At the r2SCAN+rVV10 level, ScInCl6 [R3] shows a density of 2.98 g/cm³, an energy above competing phases of 12 meV/atom and a cohesive energy of 3.82 eV/atom.

At the DFT-r2SCAN level, cubic Ba4 Pt1 [Im-3m] shows a density of 5.43 g/cm³, an energy above competing phases of 174 meV/atom, a cohesive energy of 3.06 eV/atom and a states at Fermi level of 0.55 per eV per atom.

According to r2SCAN+D4, monoclinic ScPS4 (scandium thiophosphate) [C2/m] has a density of 2.48 g/cm³ and an energy above competing phases of 13 meV/atom.

According to DFT-r2SCAN, cubic Al4 S4 Sn1 [Pa-3] has a density of 2.88 g/cm³, an energy above competing phases of -26 meV/atom and a cohesive energy of 4.22 eV/atom.